formula & symmetry & method & remark & formation energy [eV/atom] & lab value \\
\hline
CoTiO₃ & R3̄ & r²SCAN+rVV10 & - & -2.52 & formation enthalpy -1207 kJ/mol (298 K) \\
Mn₂Co₃Tl & Cmmm & rev-vdW-DF2 & doubtful: it includes the strain energy of another functional's geometry & 0.31 & - \\
TiTeS₂ & Pmn2₁ & r²SCAN+D3(BJ) & - & -1.04 & - \\
MgCd3SeS3 & R3m & MACE-MPA-0 (machine-learned potential) & - & -0.82 & - \\